Computed values

r2SCAN meta-GGA predicts that NiPt6Zn (space group P4/mmm) has a total magnetic moment per atom of 0.00 μ_B/atom.
r2SCAN meta-GGA predicts that NiPdTe₃ (space group Pm, monoclinic) has a cell volume per atom of 23.6 Å³ per atom.
r2SCAN meta-GGA gives RhY (space group Cmcm, orthorhombic) a real part of the dielectric function at 633 nm of -0.46 and an imaginary relative permittivity (2nk) at 633 nm of 26.
r2SCAN meta-GGA gives Ir₂Sn₂Sr (space group P4/nmm, tetragonal) a Fermi-level DOS projected onto Sr 4d orbitals (per eV per Sr atom) of 0.37, a Fermi-level DOS projected onto Ir 5d orbitals (per eV per Ir atom) of 0.45, a Fermi-level DOS projected onto Sn 5s orbitals (per eV per Sn atom) of 0.053 and a Fermi-level DOS projected onto Sn 5p orbitals (per eV per Sn atom) of 0.37.
r2SCAN meta-GGA gives Pd2AuGa (space group Fmmm) an ε″ (interband, 3 eV) of 12 and an ε″ (interband, 5 eV) of 6.3.
HSE06 hybrid DFT predicts that Ca₂NbO₆V (space group P2₁/c, monoclinic) has a calculated direct band gap of 2.43 eV.
HSE06 hybrid DFT predicts that TlW2MoO8 (space group P-3m1) has a calculated direct band gap of 2.88 eV.
r²SCAN+rVV10 predicts that CNb₂SSe (space group P3m1, trigonal) has a shear modulus G of 47.9 GPa, an elastic modulus (E) of 118 GPa, a negative ratio of transverse to axial strain of 0.23, a density ρ of 6.14 g/cm³, an incompressibility K of 57.8 GPa and a universal anisotropy index A^U of 5.2.
r2SCAN meta-GGA predicts that GaLaY (space group Pnma, orthorhombic) has an elastic constant C11 of 88.3 GPa, an elastic constant C12 of 29.4 GPa, an elastic constant C13 of 36.0 GPa, an elastic constant C22 of 74.8 GPa, an elastic constant C23 of 46.9 GPa and an elastic constant C33 of 68.1 GPa.
r2SCAN meta-GGA gives Au₄In₃Y₂ (space group P3̄m1, trigonal) a Drude plasma energy ħΩ_p of 4.67 eV, an RMS Fermi velocity of 6.96 ×10⁵ m/s, a figure of merit ρ_0λ of 17.0 ×10⁻¹⁶ Ω m², a lowest Drude plasma frequency of 4.61 eV, a plasma frequency along the direction where it is highest of 4.77 eV and an electrical resistivity times electron mean free path (ρ·λ) for transport along the best axis of 16.0 ×10⁻¹⁶ Ω m².
r2SCAN meta-GGA predicts that AlPt₁₂Sn₃ (space group P4/mmm, tetragonal) has a B_0 of 227 GPa.
r²SCAN+rVV10 gives C₁₂H₂₂CdCl₂N₄S₂ (space group P1̄, triclinic) an electron effective mass m* of 3.50 mₑ.
r2SCAN meta-GGA predicts that B₄Co₁₁Y₃ (space group P6/mmm, hexagonal) has a formation energy per atom of -0.28 eV per atom.
r²SCAN+rVV10 gives CaSe₃Zr (space group P6₃/mmc, hexagonal) a zz component of the Ca electric-field-gradient tensor in its principal axis system of 1.37 ×10²¹ V/m², a (V_xx − V_yy)/V_zz at the Ca site of 0.00, an absolute value of the nuclear quadrupole coupling constant of calcium of 1.35 MHz, a highest Ca NQR frequency of 0.290 MHz, a zz component of the Zr electric-field-gradient tensor in its principal axis system of -6.14 ×10²¹ V/m² and a (V_xx − V_yy)/V_zz at the Zr site of 0.00.
r²SCAN+rVV10 predicts that AsSe₂Sn₃ (space group I4/mmm, tetragonal) has a B_0 of 58 GPa.
r²SCAN+rVV10 shifted to the HSE06 gap gives ordered AuSe₀.₅S₀.₅ (space group Cm, monoclinic) a 589 nm refractive index along an indicatrix axis inclined at 34° to a of 3.23, an index of refraction at 589 nm for light polarized 49° from the c-axis of 5.05 and a b-axis refractive index at 589 nm of 6.25.
r²SCAN+rVV10 gives ScSe₃Y (space group R3, rhombohedral) an ab-plane effective electron mass of 1.1 mₑ and an electron effective mass along the c axis of 4.5 mₑ.
r2SCAN meta-GGA gives Ra2CuWO6 (space group I4/mmm) a cell volume per atom of 14.2 Å³ per atom.
r2SCAN meta-GGA gives Ra2LuReO6 (space group Fm-3m) a zz component of the Ra electric-field-gradient tensor in its principal axis system of 6.42 ×10²¹ V/m², a (V_xx − V_yy)/V_zz at the Ra site of 0.00, a zz component of the Lu electric-field-gradient tensor in its principal axis system of -4.21 ×10²¹ V/m², a (V_xx − V_yy)/V_zz at the Lu site of 0.00, an absolute value of the nuclear quadrupole coupling constant of lutetium of 355 MHz and a highest Lu NQR frequency of 76.1 MHz.
r2SCAN meta-GGA predicts that CaGe₂NiSi (space group I4mm, tetragonal) has a dip position in the reflection spectrum of 600 nm and a dip reflectivity R_dip of 50 %.
r2SCAN meta-GGA predicts that B₃NiTi (space group Cmcm, orthorhombic) (remark: metallic, and in good metals electrons carry most of the heat) has a Pugh ratio (K/G) of 1.40, a longitudinal acoustic velocity of 9.56 km/s, a shear-wave speed c_s of 5.78 km/s, an average acoustic velocity of 6.39 km/s, a characteristic Debye temperature Θ of 939 K and an amorphous limit of the lattice thermal conductivity of 2.9 W/(m K).
r2SCAN meta-GGA gives LaAsO4 (space group I41/amd) a shortest As–O bond length of 1.69 Å and a shortest La–O bond length of 2.46 Å.
r2SCAN meta-GGA gives Ag3SeO3F3 (space group R3) an elastic constant C15 of -3.8 GPa.
r2SCAN meta-GGA predicts that Fe₄Hf₂Si₄Zr (space group Immm, orthorhombic) has a maximum integrated spin magnetization within an atomic sphere of 2.19 μB, a splitting between spin-up and spin-down bands averaged over the top 1 eV of filled states of 0.074 eV, an average spin splitting within 1 eV above the conduction band minimum of 0.085 eV and a highest degree of spin polarisation of an electric current of 29 %.